With HSE06+D3, we obtain for matlockite-type CaIF (P4/nmm, No. 129) a net spin moment of 0.00 Bohr magnetons per atom.

With r2SCAN+rVV10, we obtain for Ba7O4I6 (C2/m) a net spin moment of 0.00 Bohr magnetons per atom.

Calculations on Re$_2$Mo$_5$C$_5$ (P-6m2, No. 187) with DFT-r2SCAN yield a net spin moment of 0.00 Bohr magnetons per atom.

With DFT-r2SCAN, we obtain for Ag$_{15}$Co$_2$O$_3$ (P-3m1, No. 164) a net spin moment of 0.03 Bohr magnetons per atom.

Calculations on Ga$_2$Sr$_3$As$_4$ (C2/c, No. 15) with HSEsol yield a net spin moment of 0.00 Bohr magnetons per atom.

With r2SCAN+rVV10, we obtain for Tl$_2$CsBrF$_2$ (P6$_3$/mmc, No. 194) a net spin moment of 0.00 Bohr magnetons per atom.

With r2SCAN+U, we obtain for Ni2P2O7 (C2/m) a net spin moment of 0.00 Bohr magnetons per atom.

Calculations on Ba3NiTa2O9 (P-3m1) with DFT-PBE yield a net spin moment of 0.00 Bohr magnetons per atom.

With r2SCAN+U, we obtain for Na2UF6 (P-1) (remark: the magnetic order is undecided) a net spin moment of 0.22 Bohr magnetons per atom.

Calculations on LuRa$_2$SbO$_6$ (Fm-3m, No. 225) with DFT-r2SCAN yield a net spin moment of 0.00 Bohr magnetons per atom.

Calculations on Ag$_2$Y (I4/mmm, No. 139) with DFT-r2SCAN yield a net spin moment of 0.00 Bohr magnetons per atom.

Calculations on Sr$_2$CN$_2$Cl$_2$ (C2/m, No. 12) with DFT-PBE yield a net spin moment of 0.00 Bohr magnetons per atom.

Calculations on RaRb$_4$As$_2$ (P2$_1$/m, No. 11) with r2SCAN+rVV10 yield a net spin moment of 0.00 Bohr magnetons per atom.

Calculations on Cd$_2$SiTe$_4$ (I-42m, No. 121) with HSEsol yield a net spin moment of 0.00 Bohr magnetons per atom.

With r2SCAN+rVV10, we obtain for Be$_2$TlLiS$_4$ (I-4, No. 82) a net spin moment of 0.00 Bohr magnetons per atom.

Calculations on germanium tetrahydride (GeH$_4$) (I4$_1$/a, No. 88) with r2SCAN+D4 yield a net spin moment of 0.00 Bohr magnetons per atom.

Calculations on ZrRb$_2$Br$_6$ (Fm-3m, No. 225) with r2SCAN+rVV10 yield a net spin moment of 0.00 Bohr magnetons per atom.

With DFT-r2SCAN, we obtain for LaOs2Al2 (I4/mmm) a net spin moment of 0.00 Bohr magnetons per atom.

Calculations on PdCeF$_6$ (Fm-3m, No. 225) with DFT-r2SCAN (remark: the magnetic order is undecided) yield a net spin moment of 0.25 Bohr magnetons per atom.

With DFT-PBE, we obtain for PtCaB (P2$_1$3, No. 198) a net spin moment of 0.00 Bohr magnetons per atom.

With DFT-r2SCAN, we obtain for Fe9Ir7 (Pm-3m) a net spin moment of 2.27 Bohr magnetons per atom.

Calculations on Ta$_2$ZrUN$_4$ (P-3m1, No. 164) with DFT-r2SCAN yield a net spin moment of 0.25 Bohr magnetons per atom.

With DFT-r2SCAN, we obtain for La$_2$LiAsO$_6$ (C2/m, No. 12) a net spin moment of 0.00 Bohr magnetons per atom.

Calculations on cobalt antimony sulfide (CoSbS) (Pca2$_1$, No. 29) with r2SCAN+rVV10 yield a net spin moment of 0.00 Bohr magnetons per atom.

Calculations on SnCsP (P6$_3$mc, No. 186) with optB86b-vdW yield a net spin moment of 0.00 Bohr magnetons per atom.

Calculations on CaHgTl (P63mc) with DFT-r2SCAN yield a net spin moment of 0.00 Bohr magnetons per atom.

With DFT-r2SCAN, we obtain for BaThSe3 (Pnma) a net spin moment of 0.00 Bohr magnetons per atom.

With r2SCANh, we obtain for Cs$_2$GeIF$_5$ (R32, No. 155) a net spin moment of 0.00 Bohr magnetons per atom.

With r2SCAN+U, we obtain for RbAgMnF7 (P-31c) a net spin moment of 0.00 Bohr magnetons per atom.

With DFT-HSE06, we obtain for GaZnCsF$_6$ (Imma, No. 74) a net spin moment of 0.00 Bohr magnetons per atom.

Calculations on FeMnOF$_5$ (P1, No. 1) with r2SCAN+rVV10 yield a net spin moment of 0.00 Bohr magnetons per atom.

Calculations on AlSiSe3 (P-31m) with r2SCAN+rVV10 yield a net spin moment of 0.00 Bohr magnetons per atom.